Computed values

We ran r2SCAN with HSE06's shift on glassy Hf29.9Ta3O67.2 (remark: a learned potential made the glass) and found that its calculated optical band gap (Tauc) is 5.14 eV and its real part of the refractive index at 633 nm is 2.105. When glassy germanium-tellurium-selenium-sulfur (25 at.% Ge, 40 at.% Te, 21 at.% Se and 14 at.% S) is calculated with r2SCAN with HSE06's shift (remark: a learned potential made the glass; this method failed a lab check: Tauc gap, between like materials), the calculated optical band gap (Tauc) is 0.900 eV.